Calculated properties

DFT-PBEsol run on chalcopyrite CdSnAs2 (I-42d) finished: ΔEf = -0.09 eV/atom; vs lab value: formation enthalpy -60.7 kJ/mol
DFT-HSE06 run on Nb2Ru (P-3m1, no. 164) finished: ΔEf = -0.38 eV/atom
r2SCAN+SOC run on CsPSSe2 (Immm, no. 71) finished: ΔEf = -0.74 eV/atom
DFT-PBEsol run on SnPb5Si2 (I-4, no. 82) finished: ΔEf = 0.36 eV/atom
DFT-r2SCAN run on Ru2GeGa (P4/mmm, no. 123) finished: ΔEf = -0.30 eV/atom
BLYP run on PtZn2Ga (P63/mmc, no. 194) finished: ΔEf = -0.38 eV/atom
DFT-HSE06 run on SrTiNiAs2 (I-4m2, no. 119) (remark: doubtful: it includes the strain energy of another functional's geometry) finished: ΔEf = -1.01 eV/atom
PBEsol+D3(BJ) run on HgZnTe2 (P3m1) (remark: doubtful: it includes the strain energy of another functional's geometry) finished: ΔEf = -0.12 eV/atom
DFT-PBEsol run on AlCoRhNi (Pmmm, no. 47) finished: ΔEf = -0.34 eV/atom
DFT-PBEsol run on Zr3InN (Pm-3m) finished: ΔEf = -0.97 eV/atom
optB88-vdW run on FeMn4 (I4/m, no. 87) (remark: not the ground state; doubtful) finished: ΔEf = 0.02 eV/atom
r2SCAN+D3(BJ)-ATM run on Zn8SeTe7 (P-4m2, no. 115) finished: ΔEf = -0.57 eV/atom
DFT-r2SCAN run on GeTaSi2C3Sn (Cm, no. 8) finished: ΔEf = 0.34 eV/atom
DFT-r2SCAN run on SnPb2CGe2 (I-4m2, no. 119) finished: ΔEf = 0.66 eV/atom
DFT-r2SCAN run on copper aluminum disulfide (CuAlS2) (P63/mmc, no. 194) finished: ΔEf = -0.86 eV/atom
DFT-HSE06 run on Ge4Sn2SiC (Pm, no. 6) finished: ΔEf = 0.45 eV/atom
DFT (LDA) run on Cu2TeCl6 (R-3, no. 148) finished: ΔEf = -0.70 eV/atom
DFT-PBEsol run on BaLa2Se3 (P-3m1, no. 164) finished: ΔEf = -2.03 eV/atom
DFT-PBEsol run on Cu4Ge2SeSTe4 (Cm, no. 8) finished: ΔEf = -0.11 eV/atom
DFT-PBEsol run on BaLaPd2Ga2 (P-3m1, no. 164) finished: ΔEf = -0.69 eV/atom
MACE-MPA-0 (machine-learned potential) run on Mg3CdB8 (P6/mmm) finished: ΔEf = 0.03 eV/atom
r2SCAN+rVV10 run on MoNi2Al3 (P4/mmm, no. 123) (remark: doubtful: it includes the strain energy of another functional's geometry) finished: ΔEf = -0.49 eV/atom
DFT-r2SCAN run on MgIn2Sc3Cu6 (Immm, no. 71) finished: ΔEf = -0.31 eV/atom
DFT (LDA) run on CdHg2Se3 (P3m1, no. 156) finished: ΔEf = -0.30 eV/atom